DFT results

With RPBE + a wind-force scattering model, we obtain for the hop of a host Si atom into an adjacent Si vacancy in palladium monosilicide (Pnma) (jump distance 3.54 Å, fractional displacement (-0.5, 0, 0.36)) (remark: the same calculation in r2SCAN missed its lab check; its sign is often wrong in transition metals) an electron-wind parameter K = ρZ_wind for I ∥ jump vector, counted negative when the wind drives the atom along the electron flow of -106 μΩ cm.

With transition-state theory on r2SCAN+rVV10, we obtain for the etch step (*Ge)2(*GeH)GeH + HCl(g) → (*Ge)(*GeH)GeHCl + *GeH (HCl breaking the Ge-Ge back bond) on dimerized Ge(100)-(2×1) with one terminal Ge-H bond per dimer atom (1.28 nm² surface cell) (remark: this method missed its lab check on barriers; a lower path may exist) a log₁₀[r(1 Torr, 25 °C)/s⁻¹] for reaction from the gas phase (r per free site) of -16.2, a log₁₀[r(1 Torr, 250 °C)/s⁻¹] for reaction from the gas phase (r per free site) of -7.9, a log₁₀[r(1 Torr, 600 °C)/s⁻¹] for reaction from the gas phase (r per free site) of -3.3, a common logarithm of the rate coefficient in s⁻¹ for crossing the barrier from the adsorbed state at 25 °C of -10.1 and a common logarithm of the rate coefficient in s⁻¹ for crossing the barrier from the adsorbed state at 250 °C of -0.6.

With r2SCAN on r2SCAN+rVV10 geometries, we obtain for the indium impurity occupying the titanium site at a head-to-tail 90° domain wall parallel to (101) in the tetragonal phase of PbTiO3 (defect of charge -1 located at (0.5, 0.5, 0.5) in the paraelectric parent cell, one per 89 Å² of wall area) (remark: not checked against measurements; a lower bound) a domain-wall propagation barrier in the absence of the defect, at equal wall area of 0.047 eV.

With ωB97M-V//ωB97X-D3(BJ), we obtain for the gas-phase ion-pair formation e⁻ + Ge(allyl)Cl3 → GeCl3⁻ + allyl⁺ + e⁻ (remark: not checked against measurements) a 0 K thermochemical limit for the reaction of 6.80 eV.

With r2SCAN+rVV10//rev-vdW-DF2, we obtain for CH2CH(ads) on Mo5Si3(110) with Si termination (remark: the same calculation in rev-vdW-DF2 missed its lab check) an E_form using CH4 gas and H2 gas as references of 1.85 eV.

Calculations on CCC* dissociation into C2* and C* on the Si-terminated PtSi(011) surface (lattice parameters b < a < c) with harmonic transition-state theory on optB88-vdW//rev-vdW-DF2 (remark: the same calculation in rev-vdW-DF2 missed its lab check on barriers; the barrier may be too low, as DFT didn't follow the whole path) yield a lg(k_rev/s⁻¹) at 300 °C, site-normalised, unit coverages of 6.4.

With DFT-r2SCAN, we obtain for elemental iron (Im-3m) (pure shear stress on the (110) plane in the [1-11] direction) (remark: functionals differ widely for this metal) a shear component of the Cauchy stress at an imposed shear strain of 1.4% of 0.68 GPa, a shear component of the Cauchy stress at an imposed shear strain of 3.5% of 1.62 GPa, a shear component of the Cauchy stress at an imposed shear strain of 7% of 2.50 GPa, a shear component of the Cauchy stress at an imposed shear strain of 10.5% of 3.80 GPa, a shear component of the Cauchy stress at an imposed shear strain of 14% of 4.90 GPa and a shear component of the Cauchy stress at an imposed shear strain of 17.5% of 5.44 GPa.

Calculations on one tin atom on an unsupported 1H-MoS2 monolayer with a pair of sulfur vacancies stacked directly above one another in the two faces with RPBE on r2SCAN+rVV10 geometries (remark: the same calculation in r2SCAN+rVV10 missed its lab check) yield a binding strength at the deepest site, measured from the isolated atom (positive if bound) of 2.20 eV and an energy at the most stable site relative to an adatom on the pristine sheet of -1.57 eV.

With DFT-r2SCAN, we obtain for an In atom (bonded to 6 O; 3.71 Å from the defect) at interstitial H (charge -1; as H on metal; nearest metals In at 1.8 Å, In at 2.0 Å, In at 2.2 Å, In at 3.0 Å and In at 3.4 Å) in glassy In2O3 (remark: not checked against measurements; a learned potential made the glass; usually not the lowest form at this charge; includes a lasting rearrangement of the glass; without the cell's charged background, about 0.2 eV higher per unit of positive charge; with the core hole its sign may differ) an initial-state contribution to the In 1s binding energy shift from the average over In atoms in the defect-free film of -0.35 eV and an In 1s binding energy shift in the initial-state approximation, relative to the same atom without the defect of -0.09 eV.

With r2SCAN ΔSCF on r2SCAN+rVV10 geometries, we obtain for an F atom (in F4H3MoN2; bonded to Mo; accepting 2 H bonds from N; one of 3 alike) of the adsorbed product of the step N-MoF5* + N2H4 → N-MoF4(NHNH2)* + HF (earlier: MoF6 binds at N-H and loses F as HF) on β-Si3N4(0001) (6.0 NH2/nm², 6.0 NH/nm²) (adsorbed at a surface density of 0.67 × 10¹⁴ per cm²) (remark: its lab check passed, but had no case like this; the product may have lower forms) a F 1s BE (vs. E_vac of the adsorbate-free surface, one-point calibration to experiment) of 687.36 eV.

With DFT-PBEsol, we obtain for monoclinic HfO2 (P21/c) a distance between Hf and its 5th closest O neighbour of 2.15 Å, a spring constant along the line from hafnium to the 5th closest oxygen atom of 3.5 eV/Å², a distance between Hf and its 6th closest O neighbour of 2.22 Å, a spring constant along the line from hafnium to the 6th closest oxygen atom of 0.3 eV/Å², a distance between Hf and its 7th closest O neighbour of 2.22 Å and a spring constant along the line from hafnium to the 7th closest oxygen atom of 1.7 eV/Å².

With r2SCAN + T-matrix and Boltzmann transport, we obtain for a substitutional La impurity at the Si site (La_Si) in 3C-carborundum (F-43m) (q = -1, defect density 1×10²⁰ cm⁻³, without phonon-carrier scattering) (remark: this method missed its lab check on dopants that give free carriers; the defect's scattering is probably a little low; may not be converged in the phonon mesh) a reduction in lattice thermal conductivity at 300 K of 66 % and an additional thermal resistivity at 300 K of 3.9 m K/kW.

With r2SCAN-D4//ωB97X-D3(BJ), we obtain for the gas-phase dissociative electron attachment e⁻ + La(tBu)Cl2 → La(tBu)Cl⁻ (rearranged) + Cl (remark: not checked against measurements) a 0 K thermochemical limit for the reaction of 4.62 eV.

With r2SCAN-D4//ωB97X-D3(BJ), we obtain for the gas-phase dissociative ionization e⁻ + Sn(vinyl)2 → Sn(vinyl)⁺ + C2H3 + 2 e⁻ (remark: not checked against measurements) a 0 K thermochemical limit for the reaction of 9.40 eV.

With HISS, we obtain for Ti on Ga's site in zinc-blende GaAs (F-43m) (net spin 1 μB at charge 0 and 2 μB at charge -1) (remark: such values missed their lab check) a PL band width W(0 K) for electron capture by the 0 state of 0.11 eV and an emission bandwidth at 0 K for hole capture by a center of charge -1 of 0.12 eV.

With a collision-limit estimate on ωB97M(2)//PBE0-D3(BJ) with Lindemann falloff, we obtain for the gas-phase reaction CH2NCCH → CH2N + CHC (remark: not checked against measurements) a log10 of the upper limit to the rate constant in s⁻¹ at 300 °C in 100 Pa of N2 of -23.6.

Calculations on ZrO2:In,Ta (12.5 and 12.5 cat%, respectively) in the monoclinic P21/c phase (cell and ions relaxed to zero stress, single Zr24In4Ta4O64 SQS cell) with DFT (LDA) (remark: not checked against measurements) yield an orientationally averaged ε_∞ of 5.36.

Calculations on an O vacancy in an Mo(110)-electrode stack of amorphous SiO2 holding 1.8 more O per nm² (in the a-SiO2 dielectric, 6.1 Å from the terminating plane of the electrode at interface 2, first shell of 2 Si, density per area 8.9×10¹³ cm⁻²) with LAK (remark: one site in one model; includes a wider rearrangement of the stack; not checked against measurements) yield a formation energy at the Fermi energy of the electrode, using the O2 molecule as the chemical potential reference of 4.80 eV and an energy change on transferring O from this site to an interstitial site within the gate metal (negative if favorable) of 3.78 eV.

Calculations on aqueous [CoCl2(H2O)4] (octahedral, quartet) with B3LYP-D4/C-PCM with no outer waters yield a bond length r(O-H) at the H bearing the most positive charge of 0.971 Å, a zero-point energy of 259.9 kJ mol⁻¹ and a coordination number of Co of 6.

With ωB97M-V//ωB97X-D3(BJ), we obtain for gaseous Rh(EtCp)(CO) (name: carbonyl(ethylcyclopentadienyl)rhodium) (remark: not checked against measurements; spin-contaminated; lacks the spin-orbit correction) a vertical photodetachment energy of the anion of 1.80 eV.

Calculations on ion-pair production in the gas phase (e + CFI3 → CFI2⁺ + I⁻ + e) with PBE0-D3(BJ)//ωB97X-D3(BJ) (remark: not checked against measurements) yield a 0 K thermochemical limit for the reaction of 6.48 eV.

Calculations on an O atom (neighbours Zn at 1.90 Å (which has 4 O), Zn at 1.93 Å (4 O), In at 2.14 Å (5 O)) in amorphous mixed oxide of indium, gallium and zinc in the atomic proportions 1:1:2 (pristine, quenched model 5) with r2SCAN ΔSCF (remark: not checked against measurements; a learned potential made the glass) yield an O 1s core-level binding energy shift relative to the O average in the defect-free film of -0.95 eV.

Calculations on the short-circuited TiB2/wz-GaN/TiB2 heterostructure (Ti-terminated electrodes, all layers (0001)-oriented) (film thickness 8 cation planes, AlB2-structured TiB2 strained in-plane to match the film, atomically sharp interfaces, single-domain state) with RPBE on r2SCAN+rVV10 geometries (remark: the same calculation in HSE06 missed its lab check; the electrode is strained by up to 5.2%; carriers spilled into the film in r2SCAN+rVV10, so barriers and fields reflect a pinned band edge, not the interface; in GaN, electron barriers came out too high and hole barriers too low) yield an electron barrier Φ_e at the interface with negative bound polarization charge of -0.14 eV, a φ_Bn at the interface where P points from the film into the electrode of 0.76 eV, a φ_Bp at the interface where P points from the electrode into the film of 2.14 eV and a Φ_p (P pointing toward the interface) of 1.24 eV.

With RPBE on r2SCAN geometries, we obtain for 1/6[11-2](111) slip in metallic silver (Fm-3m) (2% biaxial compressive strain in the plane) (remark: not checked against measurements) an unstable stacking-fault energy, relaxed only along the normal of 74.9 mJ/m² and a γ-surface energy at the full slip vector, atoms relaxed only perpendicular to the slip plane of 11.0 mJ/m².

With PBE0-D3(BJ)/SMD//B3LYP-D4, we obtain for the aqueous cleavage of the Hf-O bond of Hf(OH)3-OTi(OH)3 (a cluster model of doped or mixed HfO2) by H3PO4 (3 additional explicit water molecules, 1 M etchant, alternative to the lowest pathway found, incoming group binds to the metal first) (remark: this method missed its lab check; rough, as a constrained structure stands in for a saddle; the metal has fewer neighbors than in many solids, so may react far more easily than its film; the metal may hold too few waters; ωB97M-V's barriers on metals are below measured ones; forms with a further bridge, which can be much lower, were left out) a Δ‡G at 25 °C (greatest increase from the reactants or any preceding local minimum) of 74.3 kJ mol⁻¹.

Calculations on gaseous SiCl(CH2)(CH3)2 with ωB97X-D3(BJ) yield a dipole moment of 2.28 D.

Calculations on the loss of one N atom from adsorbed CH3N to the Al/Ni-terminated NiAl(110) surface, leaving CH3* and N* with RPBE//rev-vdW-DF2 (remark: not checked against measurements) yield a reaction energy relative to isolated adsorbed species, without coadsorbate interactions of 0.87 eV.

With PBE0-D3(BJ)/SMD//B3LYP-D4 with 12 explicit outer waters, we obtain for the equilibrium [WOF5]⁻(aq) + H2O ⇌ [WOF5(OH)]²⁻(aq) + H⁺(aq) (remark: the same calculation in ωB97M-V/SMD missed its lab check; the method's mean absolute error on like measurements is 2.2 log units) an acid dissociation constant (pKa) at 25 °C of 9.7.

Calculations on an O atom (neighbours Zn at 1.93 Å (which has 4 O), Zn at 2.00 Å (4 O), Zn at 2.02 Å (4 O), In at 2.33 Å (6 O); 3.11 Å from the defect) at an O vacancy (charge +1; the missing O was bonded to 2 In and 2 Zn; nearest metals In at 1.8 Å, Zn at 2.3 Å, Zn at 2.6 Å, In at 2.6 Å and Zn at 3.3 Å) in amorphous In-Zn oxide (In:Zn = 2:1) with DFT-r2SCAN (remark: a learned potential made the glass; it may ionize in a larger cell; this form is never the stable one in HSE06) yield a l = 0 component of the spin population in the atom's PAW augmentation sphere of 0.006 electrons and a p spin population ρ_p inside the atom's PAW sphere of 0.089 electrons.

Calculations on a Si atom (bonded to 3 Si at 2.33 to 2.34 Å; 0.0 Å from the defect's centre; 1.0 Å into the Si from the interface) at a Si dangling bond (backed by three Si, a centre of the Pb family) (charge 0; spin moment 1 μB; 1.0 Å into the Si from the interface) in a stack of SiO2 on Si(110) with DFT-HSE06 (remark: one small model of the interface) yield a q_IAO(Si) in the ground state of -0.09 e.

Calculations on η2-AlCu (C2/m) with PBEsol + Boltzmann transport (remark: the same calculation in r2SCAN missed its lab check) yield a mean free path λ = ρλ/ρ_ph at 295 K, xx component along a of 25.7 nm, an electron mean free path at 295 K, as ρλ over the phonon-limited resistivity, yy, along b of 27.5 nm, a zz electron mean free path at 295 K, as ρλ over the phonon-limited resistivity of 24.8 nm, a current-weighted electron mean free path at 295 K, xx, along a of 27.6 nm, a current-weighted mean free path λ_yy at 295 K (along b) of 28.4 nm and a current-weighted electronic mean free path (zz) at T = 295 K of 26.6 nm.

With HSE06 on r2SCAN geometries, we obtain for an O atom (bonded to 2 Ga and 2 Zn; 3.08 Å from the defect) at an O vacancy (charge 0; the missing O was bonded to 1 In, 1 Ga and 1 Zn; nearest metals Ga at 1.7 Å, In at 1.8 Å, Zn at 2.5 Å, Zn at 3.3 Å and Zn at 3.5 Å) in amorphous mixed oxide of indium, gallium and zinc in the atomic proportions 1:3:6 (remark: such values missed their lab check; a learned potential made the glass) a ¹⁷O NMR quadrupolar coupling parameter C_Q of -2.09 MHz.